## orthorhombic Co2AuSn in Pmmm, No. 47, in-plane biaxial strain of +1%, (100)-oriented, i.e. {110} in the tetragonal setting
r²SCAN results
D(E) averaged from about 0.4 eV below to about 0.4 eV above EF: 0.871 states/eV per atom
spin polarization around the Fermi energy: -51.73 %
largest on-site spin moment: 1.450 μB

## rhombohedral VCo3(0001) in R-3m, No. 166, thickness t = 13.9 Å
r²SCAN+rVV10 results
remark: doubtful
D(E) averaged from about 0.2 eV below to about 0.2 eV above EF: 0.628 states/eV per atom
spin polarization around the Fermi energy: -75.12 %
largest on-site spin moment: 1.745 μB

## tetragonal Ru3GeSi2(110) in P4/mmm, No. 123, thickness t = 4.2 Å
r²SCAN results
average nearest-neighbour interatomic distance: 2.459 Å
z_max − z_min of the slab's atomic positions: 2.271 Å
minimum atomic pair distance r_min: 2.434 Å

## monoclinic WInO4 in P2_1/c, No. 14
HSE06 results
D(E) averaged from about 0.4 eV below to about 0.4 eV above EF: 0.317 states/eV per atom

## ζ-Cu10Sn3 in P6_3/m, No. 176, substitutional lead impurity at the tin site (Pb(Sn)), 1 out of 6
BEEF-vdW results
D(E) averaged from about 0.4 eV below to about 0.4 eV above EF: 0.232 states/eV per atom

## hexagonal ordered Ba0.5Sr0.5Au3Ga2 in P6/mmm, No. 191
PBEsol+D3(BJ) results
remark: doubtful: it includes the strain energy of another functional's geometry
mixing enthalpy with respect to P6/mmm SrAu3Ga2 and P6/mmm BaAu3Ga2: 1.688 meV per atom

## RbLiCrO4 in P63, N substituting for O (5-fold site), 1 in 24
r²SCAN+rVV10 results
net magnetic moment of the simulation cell (spin only): 1 μB
largest on-site spin moment: 0.589 μB

## trigonal HfTa5C6 in P-3m1, No. 164, neutral vacant tantalum site (Va(Ta)) (site 2 of 3), 48-atom supercell
r²SCAN results
mean outward NN displacement Δr around the defect: 0.051 Å
greatest distance moved by any host atom: 0.099 Å

## trigonal MgLa3Al2(10-10) in P-3m1, No. 164, thickness t = 9.3 Å
HSE06 results
D(E) averaged from about 0.2 eV below to about 0.2 eV above EF: 0.662 states/eV per atom

## trigonal BaCaIrZn6 in P3m1, No. 156
PET-OMat-S (machine-learned potential) results
Hill-averaged shear modulus GH: 19.00 GPa
VRH Young's modulus: 50.27 GPa
max. Γ phonon freq. (computed cell): 188.8 cm⁻¹
ν_VRH: 0.323
longitudinal sound velocity vl (polycrystalline): 3.263 km s⁻¹
polycrystalline shear wave velocity: 1.669 km s⁻¹

## rhombohedral ordered MgS0.5Te0.5 in R3m, No. 160, neutral vacant magnesium site (Va(Mg)) (next to 1 S and 3 Te), 64-atom supercell
r²SCAN results
calculated widest gap in the density of states around EF: 1.637 eV
calculated E_gap (HOMO-LUMO): 0.342 eV

## rhombohedral Zr4C3P in R-3m, No. 166
PBEsol results
E_f: -1.06 eV/atom

## Sc2Ag6As4O15N in Cm
sX-LDA results
calculated widest gap in the density of states around EF: 2.307 eV
calculated E_gap (HOMO-LUMO): 2.307 eV
largest on-site spin moment: 0.717 μB

## monoclinic InAu2Bi in Pm, No. 6, neutral gold self-interstitial (Au(i)), relative to the pure elements, supercell of 24 atoms
BEEF-vdW results
remark: doubtful: it includes the strain energy of another functional's geometry
defect formation enthalpy ΔHf: 1.43 eV

## Y2ZrP3 in I4/mmm
r²SCAN results
E_f: -1.74 eV/atom

## rhombohedral BaLa2RuO6 in R-3, No. 148, neutral barium on the lanthanum site (Ba(La)), relative to the pure elements, supercell of 40 atoms
MACE-MPA-0 (machine-learned potential) results
defect formation enthalpy ΔHf: 1.89 eV

## tetragonal MgHf2Zr in P4mm, No. 99
r²SCAN+SOC results
remark: doubtful: it includes the strain energy of another functional's geometry
E_f: 0.02 eV/atom

## orthorhombic CaMg4Ir in Pmma, No. 51, neutral calcium on the iridium site (Ca(Ir)), 24-atom supercell
r²SCAN results
D(E) averaged from about 0.4 eV below to about 0.4 eV above EF: 0.539 states/eV per atom

## Na5AuBr4 in C2/m
PBEsol results
remark: doubtful
electron effective mass: 0.67 m0

## orthorhombic Ti2WCo3Al3 in Amm2, No. 38
optB88-vdW results
calculated electronic band gap: 0.00 eV

## tetragonal ZrTiPd(110) in P4/mmm, No. 123, thickness t = 9.0 Å
MVS results
electron work function: 3.78 eV

## PdNiCu in I4mm
HSE06 results
remark: doubtful: the cells may be in different spin or electronic states, so their differences needn't come from the stated change
D(E) averaged from about 0.2 eV below to about 0.2 eV above EF: 0.385 states/eV per atom
spin polarization around the Fermi energy: -46.17 %
largest on-site spin moment: 1.203 μB

## tetragonal NaPdTl2F6 in I4/mmm, No. 139, substitutional germanium impurity at the thallium site (Ge(Tl)), 1 out of 6
r²SCAN+SOC results
remark: doubtful: it includes the strain energy of another functional's geometry
substitutional energy: -0.80 eV

## monoclinic ordered Sn0.6Ge0.4 in Cm, No. 8
r²SCAN results
D(E) averaged from about 0.4 eV below to about 0.4 eV above EF: 0.414 states/eV per atom

## trigonal PtNiCu2Al6 in P3m1, No. 156, neutral vacant copper site (Va(Cu)) (next to 8 Al and 3 Pt), 30-atom supercell
HSEsol results
D(E) averaged from about 0.4 eV below to about 0.4 eV above EF: 0.166 states/eV per atom

## wolframite InNbO4, substitutional selenium impurity at the indium site (Se(In)), 1 out of 4
HSE12 results
calculated E_gap (HOMO-LUMO): 2.335 eV
net magnetic moment of the simulation cell (spin only): 1 μB

## beta-FeB4O7, substitutional manganese impurity at the iron site (Mn(Fe)), 1 out of 4
HSE06 results
remark: doubtful
calculated widest gap in the density of states around EF: 3.916 eV

## trigonal Ga2AlAs3(10-10) in P31m, No. 157, thickness t = 18.0 Å
HSE06 results
calculated Eg^dir: 1.842 eV

## tetragonal Zr2TiSi2(100) in P4/mbm, No. 127, thickness t = 3.4 Å
LDA results
electron work function: 3.86 eV

## Ti2Nb3Ru5, thin film exposing the (100) face, ~13 Å slab cut parallel to {211} of the cubic parent structure, with Ni occupying the outermost Ru sites
HSE06 results
D(E) averaged from about 0.2 eV below to about 0.2 eV above EF: 0.377 states/eV per atom

## monoclinic ordered In0.5Ga0.5Se0.75Te0.25 in Pm, No. 6, 2D slab, layer count 2
HSE06+D3 results
calculated Eg^dir: 1.628 eV

## tetragonal TaPt in P4/nmm, No. 129
r²SCAN results
D(E) averaged from about 0.4 eV below to about 0.4 eV above EF: 0.458 states/eV per atom